Ba3Ca [C2/m], Sr substituting for Ca, 1 in 8 by r2SCAN → N(E) within ~0.4 eV of EF 1.732 states/eV per atom
Ag₄Sr [Fmmm] by PBEsol → N(E) within ~0.4 eV of EF 0.349 states/eV per atom
HgIn₉Ti₄ [Pm], small pair separation by PBEsol (remark: doubtful: the average over energy may be far from the value at the Fermi level itself, and can even change the other way) → N(E) within ~0.4 eV of EF 0.714 states/eV per atom
Pd5Au2Zn2 [C2/m] by HSE06 → N(E) within ~0.4 eV of EF 0.300 states/eV per atom
RhNbAs₂ [Pnma] by r2SCAN → N(E) within ~0.4 eV of EF 0.465 states/eV per atom
Cu₆YO₈Cl [Fm-3m], nickel atom occupying a copper lattice site, 1/12 substitution by r2SCAN → N(E) within ~0.4 eV of EF 0.465 states/eV per atom
ZnTi₁₀Sb₅ [C2], neutral titanium-site vacancy (15-fold site), supercell size: 32 atoms by HSE06 (remark: doubtful: the average over energy may be far from the value at the Fermi level itself, and can even change the other way) → N(E) within ~0.4 eV of EF 0.581 states/eV per atom
SrZn11 [I41/amd], Hg substituting for Zn (site 1 of 3), 1 in 22 by N12 → N(E) within ~0.4 eV of EF 0.204 states/eV per atom
V3W [Fm-3m], neutral H interstitial, 32-atom cell by r²SCAN+SOC → N(E) within ~0.4 eV of EF 1.235 states/eV per atom
OsCs₃O₄ [I4/mmm] by GAM → N(E) within ~0.4 eV of EF 0.393 states/eV per atom, spin polarization P close to the Fermi level 83.36 %, highest spin moment of any atom 0.627 Bohr magnetons
PdTi₅ [P2/m] by rev-vdW-DF2 → N(E) within ~0.4 eV of EF 1.437 states/eV per atom
WP₂ [C2/m] by r²SCAN+SOC → N(E) within ~0.4 eV of EF 0.295 states/eV per atom
SnGaMg₁₄ [Amm2] by HSE06 → N(E) within ~0.4 eV of EF 0.330 states/eV per atom
Pd3Cu7 [P-1], Zn substituting for Pd (next to 12 Cu), 1 in 9 by PBEsol → N(E) within ~0.4 eV of EF 0.341 states/eV per atom
AgPd₅ [P4/mmm] by PBEsol → N(E) within ~0.4 eV of EF 1.422 states/eV per atom
Al₆Ni₂RhPt₃ [I4mm] by r2SCAN → N(E) within ~0.4 eV of EF 0.364 states/eV per atom